Computed values

| Crystal | Space group | Case | Functional | Remark | Result |
|---|---|---|---|---|---|
| bare TiN(100) | - | Mo(C6H6)2 adsorbed on a full inhibitor layer of acetylacetone (enol) (bound by Hacac → C5H7O2* + ½ H2; 3.4 per nm²), less one molecule per cell,, 1.78 nm² cell | r2SCAN+rVV10 | not checked against measurements; a structure isn't fully relaxed; its electronic state is in doubt | molecular adsorption energy, E(surface + molecule) − E(surface) − E(molecule) -0.53 eV |
| elementary step CHCCHCHCC* → CHCCH* + CHCC* on Si-terminated IrSi(011) (b < a < c setting) | - | - | harmonic transition-state theory on optB88-vdW//rev-vdW-DF2 | the same calculation in rev-vdW-DF2 missed its lab check on barriers | log10 k$_{f}$(200 °C) in s⁻¹ -5.7; log10 k$_{f}$(300 °C) in s⁻¹ -2.3; log10 k$_{f}$(400 °C) in s⁻¹ 0.1; 300 °C reverse rate constant per site at unit coverages, log10(k/s⁻¹) 4.6 |
| substitutional N at the O site in a-InGaZnO with In:Ga:Zn = 3:1:2 | - | Fermi level at the conduction band minimum, against ½N2 and ½O2 | DD-PBE0 | a learned potential made the glass; not checked against measurements, and a related check on crystals missed; a single hole may be bound too weakly | SD of E$_{form}$ over sites (charge state 0) 0.13 eV |
| yttrium monosilicide | Cmcm | exchange of a host Y atom with a neighboring Y vacancy, 3.69 Å jump with fractional vector -0.5, -0.22, -0.5 | PBEsol | not checked against measurements | activation barrier for the jump 2.15 eV |
| Ru(tmm)(CO) adsorbed on Ru(10-15) | - | tmm: trimethylenemethane | optB88-vdW//rev-vdW-DF2 | the same calculation in rev-vdW-DF2 missed its lab check | E$_{f}$ (vs. Ru(s), CH$_{4}$(g), H$_{2}$O(g), H$_{2}$(g)) 2.88 eV |
| OSG (SiCOH) with two methyl groups per three Si atoms (modeled as Si$_{27}$C$_{18}$O$_{45}$H$_{54}$) | - | reaction Si-O + H2O → Si-OH + H-O of one molecule with one Si-O bond, at one 1.63 Å bond picked as typical, with the attacked Si bonded to 3 O and 1 C, and the leaving O to 2 Si at an angle of 145° to the bond | r2SCAN+rVV10 | not checked against measurements; the glass is a bond-switching model | E(pre-reaction complex) − E(empty glass) − E(free molecule) -0.50 eV |
| Zn/Ti co-doped rocksalt GaN with 16.7% Zn and 16.7% Ti on the cation sites | - | stress-free, one quasi-random Ga32Zn8Ti8N48 cell | PBEsol | the same calculation in r2SCAN+rVV10 missed its lab check | energy relative to the wurtzite phase 551.9 meV per formula unit |
| NiH + I channel of gas-phase NiHI dissociation | - | - | CCSD(T)//ωB97X-D3(BJ) | not checked against measurements | BDE(0 K) 2.14 eV |
| bare copper(111) | - | reaction C4H9S* → C4H8 + SH* at a full inhibitor layer of butanethiol (bound by BuSH → C4H9S* + ½ H2; 6.1 per nm²), 1.48 nm² cell | transition-state theory on r2SCAN+rVV10 | this method missed its lab check on layers' densities and losses; a higher saddle may lie on the way; its electronic state is in doubt; with estimated vibrations | Arrhenius activation energy for the forward reaction (250 °C) 1.98 eV; logarithmic forward prefactor log10(ν$_{f}$/s⁻¹) at 250 °C 13.0; log10 of the forward rate coefficient in s⁻¹ at 250 °C -6.1 |
| wz-GaN containing compensating V$_{cation}$ (4.17% of cation sites) and V_N (4.17% of N sites) | - | stress-free, Ga46N46 cell | r2SCAN | not checked against measurements | k$_{t}$^2 0.8 % |
| alpha-quartz silica | - | interstitial K neighboring a C-for-O substitution, charge +1, C1 symmetry, local vibrational mode: the only one, an asymmetric Si-C-Si stretch, in a phonon gap | PBEsol at r2SCAN's lattice | its lab check passed, but had no case like this | harmonic vibrational wavenumber 1009 cm-1 |
| non-crystalline InGaZnO$_{4}$ formed by cooling at 3 kelvin per picosecond | - | Zn atom (bonded to 4 O; 3.59 Å from the defect) at an O vacancy holding two H (charge +2; as one H on metal and a hydroxyl; the missing O was bonded to 3 Ga; nearest metals Ga at 1.6 Å, Ga at 2.1 Å, Ga at 2.7 Å, Ga at 2.9 Å and In at 3.4 Å) | r2SCAN | such values missed their lab check; a learned potential made the glass; includes a lasting rearrangement of the glass | ⁶⁷Zn quadrupole coupling constant (C_Q) 13.6 MHz; quadrupolar asymmetry parameter η$_{Q}$ 0.50 |